DFT results

Compound; Space group; Case; Theory; Remark; Result
InBi; P4/nmm; +1.2% uniaxial strain along [001]; PBE+D3(BJ); -; "density of electronic states g(E) within roughly 0.2 eV on either side of the Fermi level 0.280 states/eV per atom; avg. Fermi velocity vF 6.623 10⁵ m/s; strain energy per atom 0.310 meV/atom; longitudinal stress in uniaxial tension (+) or compression (−) 0.331 GPa"
monoclinic ordered Ga₀.₂₅Al₀.₇₅; C2/m; (001)-plane biaxial strain: +1.5%; GGA-PBE; -; "density of electronic states g(E) within roughly 0.2 eV on either side of the Fermi level 0.407 states/eV per atom; strain energy per atom 2.437 meV/atom; avg. in-plane stress (+ = tension) 1.596 GPa"
orthorhombic TaPt₃; Pmmn; (001)-plane biaxial strain: -1%; GGA-PBEsol; -; "density of electronic states g(E) within roughly 0.2 eV on either side of the Fermi level 0.554 states/eV per atom; strain energy per atom 4.915 meV/atom; avg. in-plane stress (+ = tension) -5.121 GPa"
rhombohedral CoAuIn₂Al₂; R3̄m; -; PW91; -; density of electronic states g(E) within roughly 0.2 eV on either side of the Fermi level 0.517 states/eV per atom
tetragonal TiMoN; I4₁md; -; GGA-PBE; -; density of electronic states g(E) within roughly 0.2 eV on either side of the Fermi level 0.814 states/eV per atom
V2SSe3; P3m1; -; GGA-PBE; -; "density of electronic states g(E) within roughly 0.2 eV on either side of the Fermi level 0.340 states/eV per atom; spin polarisation of the electronic states near the Fermi level -30.24 %; largest atomic spin magnetic moment 1.196 Bohr magnetons"
trigonal Ni₂In₃; P3̄m1; under 6 GPa pressure; GGA-PBEsol; -; "density of electronic states g(E) within roughly 0.2 eV on either side of the Fermi level 0.310 states/eV per atom; Drude ħω_p (rms average over x, y and z) 5.371 eV; bare in-plane plasma frequency ωp,ab 5.742 eV; unscreened plasma frequency along c 4.539 eV; directionally averaged resistivity–mean free path product 13.50 10⁻¹⁶ Ω m²; resistivity–mean free path product in the basal plane 12.05 10⁻¹⁶ Ω m²"
anti-ThCr2Si2-type Er₂BiO₂; I4/mmm; under 8 GPa pressure; rSCAN; doubtful; density of electronic states g(E) within roughly 0.2 eV on either side of the Fermi level 1.990 states/eV per atom